Q: What does DFT-LDA give for a (1 0 0)-oriented Cu3In surface (I4/mmm, #139) (slab thickness = 7.6 Å) (remark: doubtful: it includes the strain energy of another functional's geometry)?
A: The surface energy per unit area is 1.47 J m⁻².

Q: What does GGA-PBEsol give for a neutral Ge-on-Au antisite (4-fold site) in La2MnAu3Ge4 (P-4m2, #115) (30-atom supercell, referenced to the pure elements)?
A: The defect formation energy is 1.13 eV.

Q: What does HSE give for a (0 1 0)-oriented Ni3Cu surface (C2/m, #12) (slab thickness = 6.2 Å) (remark: doubtful: it includes the strain energy of another functional's geometry)?
A: The surface energy per unit area is 1.38 J m⁻².

Task: estimate the r²SCAN result for a Zn-for-Al substitution in Zr3CuAl3Si2 (P31m, #157) (substituted fraction x = 1/9).
Answer: cell length a 6.725 Å, length of lattice vector c 3.797 Å, doped-site bond distance d_avg, averaged over the 12 nearest neighbours 2.838 Å and atomic volume change ΔΩ/Ω_0 -0.146 %

Task: estimate the PBEsol+DMFT result for a Co-for-Cr substitution in ScMoCr4 (F-43m, #216) (doped with 25% cobalt).
Answer: maximum PM-phase persistent d-shell moment 0.323 μ_B and highest instantaneous on-site magnetic moment of the d electrons 2.011 μ_B

Task: estimate the PET-OMat-S (machine-learned potential) result for La substituting for Y (next to 1 As, 2 P and 3 Te) in Y8AsP3Te4 (R-3m) (1 in 16).
Answer: energy of substitution -0.08 eV

Task: estimate the r2SCAN+D3(BJ)-ATM result for VTaO4 (I4_1md, #109).
Answer: largest atomic spin magnetic moment 1.622 μ_B

Task: estimate the GGA-PBEsol result for BaRuP (P4/nmm, #129).
Answer: volume 26.2 Å^3/atom

Task: estimate the HSE result for RuP3 (P-1, #2) (remark: doubtful: it includes the strain energy of another functional's geometry).
Answer: enthalpy of formation -0.71 eV/atom

Q: What does r²SCAN give for Pd8AuIn2 (C2/m, #12)?
A: The cell length a is 14.15 Å, the length of lattice vector b is 4.089 Å, the length of lattice vector c is 6.374 Å, the mass per unit volume is 12.07 g/cc, the average nearest-neighbor distance is 2.731 Å and the ∠(a, c) of the conventional cell is 107.6 deg.

Task: estimate the AM05 result for a (10-10)-oriented Ni2AuCuSn4 surface (P-3m1, #164) (slab thickness = 7.0 Å).
Answer: WF 3.98 eV

Q: What does r²SCAN give for a two-dimensional (2D) nanosheet of Ta2CrS6 (C2/m, #12) (2 layers thick)?
A: The net magnetization is 0.28 μB per atom.

Task: estimate the r²SCAN result for the (100) surface of Nb6WPd (I4/mmm) (4.6 Å film).
Answer: density of electronic states g(E) within roughly 0.2 eV on either side of the Fermi level 1.256 states/eV per atom

Task: estimate the r2SCAN+rVV10 result for a Cu-for-Ru substitution (site 1 of 4) in Ru7Ir3 (P-6m2, #187) (doped with 14.3% copper).
Answer: density of electronic states g(E) within roughly 0.4 eV on either side of the Fermi level 0.877 states/eV per atom

Task: estimate the GAM result for a Nb-for-vanadium substitution in V3Co (Pm-3n, #223) (substituted fraction x = 1/24) (remark: doubtful: it includes the strain energy of another functional's geometry).
Answer: energy of substitution 0.46 eV

Q: What does HSE give for a (11-20)-oriented IrAg2CuAl4 surface (P3m1, #156) (slab thickness = 8.4 Å) (remark: doubtful: the cells may differ in a second way, such as a distortion that only some of them made, so their differences needn't come from the stated change)?
A: The density of electronic states g(E) within roughly 0.2 eV on either side of the Fermi level is 0.276 states/eV per atom.

Task: estimate the HSE result for a neutral Pt-on-Ge antisite in YPt2Ge (P6_3/mmc, #194) (simulation box of 32 atoms).
Answer: density of electronic states g(E) within roughly 0.4 eV on either side of the Fermi level 0.364 states/eV per atom

Task: estimate the optPBE-vdW result for a neutral Mo-on-Hf antisite in HfTiMoCu (P4mm, #99) (simulation box of 32 atoms).
Answer: density of electronic states g(E) within roughly 0.4 eV on either side of the Fermi level 0.925 states/eV per atom

Q: What does r2SCAN+D4 give for a Li-for-Na substitution in cubic NaO3Cl (substituted fraction x = 1/8)?
A: The energy of substitution is 0.10 eV.

Q: What does r²SCAN give for a Nb-for-Mo substitution in Ti2Mo2Rh (I4/mmm, #139) (substituted fraction x = 1/10)?
A: The cell length a is 3.123 Å, the length of lattice vector c is 15.76 Å, the doped-site bond distance d_avg, averaged over the 8 nearest neighbours is 2.728 Å and the atomic volume change ΔΩ/Ω_0 is 0.632 %.

Q: What does r²SCAN give for a Sn-for-Ge substitution in Zr4NiGe (I422, #97) (substituted fraction x = 1/4)?
A: The cell length a is 6.641 Å, the length of lattice vector c is 5.342 Å, the doped-site bond distance d_avg, averaged over the 10 nearest neighbours is 2.871 Å and the atomic volume change ΔΩ/Ω_0 is 1.902 %.

Task: estimate the SCAN result for BaSrHf2O6 (Pm, #6).
Answer: computed energy band gap 3.87 eV

Q: What does r²SCAN give for an As-for-Pb substitution (9-fold site) in Th5Pb4 (P6_3/mcm, #193) (substituted fraction x = 1/16)?
A: The density of electronic states g(E) within roughly 0.4 eV on either side of the Fermi level is 0.751 states/eV per atom.

Q: What does MACE-MPA-0 (machine-learned potential) give for a neutral Fe vacancy (next to 6 Fe and 8 Ti) in Ti4Fe5Al (P4/mmm) (40-atom cell, from the pure elements)?
A: The defect formation energy is 1.91 eV.